PtSSe [P3m1, #156], at 6 GPa by r²SCAN+D3(BJ) => V/N 17.5 Å^3/atom
ordered Si₀.₅Sn₀.₂₅Ge₀.₂₅ [C2/m, #12] by DFT (r2SCAN) => cell length a 9.176 Å, b lattice parameter 4.795 Å, unit cell dimension c 5.601 Å, conventional-cell β 121.6 °
Ti2FeIr2PdTl2 [P-4m2] by hybrid DFT (HSE06) => V/N 15.7 Å^3/atom
Sc₅Sb [Cmmm, #65] by MACE-MPA-0 (machine-learned potential) => V/N 23.4 Å^3/atom